With DFT (r2SCAN), we obtain for interstitial H in a stack of amorphous HfO2 and amorphous SiO2 between TiN(001) electrodes with 1.7 more O per nm² (10.4 Å from the electrode's outer plane at interface 2 (with the amorphous SiO2) and 0.5 Å from the boundary between the oxides, in the amorphous SiO2, 8.6×10¹³ per cm²) (remark: one site in one model; the charge is unsure) a stable charge state for EF at the electrode Fermi level of -1 e.